| compound | method | remark | result |
|---|---|---|---|
| InAlP (In fraction 0.8125)/InP heterojunction (substrate: InP(110)) | HSE06 with spin–orbit coupling | - | CBO (InP − In$_{0.8125}$Al$_{0.1875}$P) -0.179 eV; VBO (In$_{0.8125}$Al$_{0.1875}$P − InP) -0.051 eV; theoretical E$_{g}$(In$_{0.8125}$Al$_{0.1875}$P) 1.614 eV; theoretical E$_{g}$(InP) 1.384 eV |
| rhombohedral BaSiF$_{6}$(10$\bar{1}$0)/tetragonal HgI$_{2}$(001) interface | r²SCAN+rVV10 | - | interface separation energy 0.14 J/m²; shortest film–substrate distance 3.13 Å; interface dipole barrier 0.12 eV |
| ScGa2 on 4H-SiC(0001) | DFT (r2SCAN) | - | specific interfacial energy 1.53 J/m² |
| crystalline CdW on amorphous Al2O3 with 7 O/nm² between them | DFT (r2SCAN) | a learned potential made the glass | vacuum WF of the gate electrode with the dielectric removed 4.881 eV; rigid work of separation 1.933 J/m² |